DFT results

Compound	Symmetry	Functional	Enthalpy of formation [eV/atom]
rhombohedral W2RuCo3 intermetallic	R-3m	r2SCAN meta-GGA	0.13
A15 Ti3Ir	-	r2SCAN meta-GGA	-0.62